Within DFT-PBEsol, the band of the Si-Si stretch of SiH bonded to two Cl and Si (mixed with the symmetric Si-Cl stretch of Cl bonded to Si; motion of the slab's own bonds; one mode per cell) at the reacting site after the step SiH2Cl2(g) → SiHCl2* + H* (at the two atoms of one dimer (bare Si and bare Si)) on clean Si(001)-2×1 (2.4 nm² cell) (remark: not checked against measurements; the product may have lower forms) is found to have an IR intensity per cell with the field normal to the surface of 5.1 km/mol.
Within DD-PBE0 on HSE06 geometries, the Ga-vacancy pair (GaMg–VO) in rock salt MgO (charge 0, spin 1/2, about C4v symmetry, nucleus: O with 6 Mg at 2.10 to 2.11 Å, 4.51 Å from the atom with the most spin, mean of 4 alike) (remark: the sign means little, as η is near 1) is found to have a ¹⁷O quadrupolar coupling constant CQ of -0.17 MHz.
Within DFT-r2SCAN, a periodically ordered alloy containing 1 N_As per 8 As lattice sites in GaAs (gallium arsenide) (F-43m, #216) (F-43m Ga8As7N cell, zero net charge, [111] tensile loading, transverse and shear stresses relaxed) (remark: the structure may change to another form before the highest stress) is found to have a transverse strain ε_[1-10] under an applied tensile strain of 6.6% of -0.7 %, a transverse strain ε_[1-10] under an applied tensile strain of 9.1% of -0.9 %, a transverse strain ε_[1-10] under an applied tensile strain of 11.6% of -1.1 %, a transverse strain ε_[1-10] under an applied tensile strain of 14.1% of -1.2 %, a transverse strain ε_[1-10] under an applied tensile strain of 16.6% of -1.4 % and a transverse strain ε_[1-10] under an applied tensile strain of 19.1% of -1.4 %.
Within rev-vdW-DF2, the band of the symmetric Ga-N stretch of NH bonded to three Ga (7 modes per cell) on GaN(10-10), with one OH on each top Ga and one H on each top N (1.0 nm² cell) (remark: not checked against measurements; less sure, as it couples to atoms that were held) is found to have an IR intensity per cell with the field normal to the surface of 52 km/mol.